* a-InGaZnO$_4$ cooled at a rate of 3 × 10¹² K/s, O atom (neighbours Ga at 1.86 Å (which has 4 O), Ga at 1.99 Å (5 O), In at 2.23 Å (5 O), In at 2.28 Å (5 O); 2.23 Å from the defect) at an O vacancy holding one H (charge -1; as H on metal; the missing O was bonded to 3 In; nearest metals In at 1.6 Å, In at 2.1 Å, In at 2.2 Å, Ga at 2.9 Å and Ga at 3.5 Å): r2SCAN ΔSCF (remark: not checked against measurements; a learned potential made the glass; metals trap two of the electrons, and in HSE06 such forms are almost never as stable as charge +1; without the cell's charged background, about 0.2 eV higher per unit of positive charge) O 1s core-level binding energy shift relative to the O average in the defect-free film 0.33 eV